Computed values

2H-tungsten diselenide [P6_3/mmc, #194], Fe in an interstitial position (Fe_{i}) / r2SCAN+rVV10 / Bader charge on Fe for defect charge state q = +1: 0.66 e / Bader charge on Fe for defect charge state q = 0: 0.50 e / Bader charge on Fe for defect charge state q = -1: 0.43 e